First-principles data

Within r2SCAN+rVV10, Cu2SiP2 [Pmmm] (at 10 GPa) is found to have an electronic DOS in a window of about ±0.2 eV centered on the Fermi energy of 0.338 states/eV per atom.
Within PET-OMat-S (machine-learned potential), AlFeCo2 [P4/mmm] is found to have a volume per atom of 11.5 Å^3/atom.
Within PET-OMAD-S (machine-learned potential), Ge2Si4C [Cm] is found to have a lowest zone-center optical phonon frequency (negative if imaginary) of 81.02 cm^-1.
ordered Hf0.5Ti0.5Se2 [P-3m1] was studied in LDA (remark: doubtful: it includes the strain energy of another functional's geometry), where its formation energy from the elements equals -1.22 eV per atom.
Within rev-vdW-DF2, h-boron nitride [P63/mmc] (-1.2% biaxial strain in the (0001) plane) is found to have a lattice parameter along the a axis of 2.480 angstrom, a c-axis length of 6.535 angstrom, a density of 2.368 g/cc, a mean nearest-neighbor separation of 1.432 angstrom, a shortest B–X distance (X in the first shell) of 1.432 angstrom and a longest B bond length in the first coordination shell of 1.432 angstrom. In the lab, unstrained BN (hexagonal, P63/mmc) shows a density of 2.27 g/cm³ (ceramic, sintered). In the lab, unstrained BN (hexagonal, graphite-like, P63/mmc) shows a = 2.504, c = 6.674 Å.
Within PBEsol, rock-salt barium telluride [Fm-3m] is found to have a lattice parameter along the a axis of 6.949 angstrom, a density of 5.244 g/cc, a mean nearest-neighbor separation of 3.474 angstrom, a shortest Te–X distance (X in the first shell) of 3.474 angstrom and a longest Te bond length in the first coordination shell of 3.474 angstrom. Measurements on it find a = 6.999 Å (NaCl (B1) type) and a density of 5.13 g/cm³ (298 K).
VAsCl [Amm2] was studied in PBE+D3(BJ), where its volume per atom equals 17.6 Å^3/atom.
B2 MgAu [Pm-3m] (at 8 GPa) was studied in PBE, where its computed energy band gap equals 0.00 eV.
β-iron monoboride (spins alternating (010) planes) was studied in r²SCAN (remark: doubtful: it includes the strain energy of another functional's geometry), where its total energy with respect to the ferromagnetically initialised solution equals 78.03 meV per Fe atom.
Zn4InGaO7 [P63/mmc] was studied in r²SCAN, where its formation energy from the elements equals -1.76 eV per atom.
InLiO [P4/mmm] was studied in r²SCAN, where its volume per atom equals 13.3 Å^3/atom.
Within PBE, Mn21In2P6 [Fm-3m] is found to have a net magnetic moment μ of 0.96 μB per atom.
Within LDA, ordered PbZr0.5Ti0.5O3 [P4mm] is found to have a computed energy band gap of 2.22 eV.
Within MEAM (force field), MnFeNi6 [P4/mmm] (-3% biaxial strain in the (001) plane) is found to have a volume per atom of 10.9 Å^3/atom.
Within PBEsol+SOC, InAl2Sb3 [P3m1] is found to have an average electron effective mass of 0.04 mₑ.
Within GFN1-xTB (tight binding), GaAl2PAs2 [I-4m2] (+3% biaxial strain in the (001) plane) is found to have a volume per atom of 22.7 Å^3/atom.